DFT results

PBE+D3 run on (1 0 0)-oriented Cu3Ti-type Cu3Sn surface, 4.2 Å film finished: WF = 4.52 eV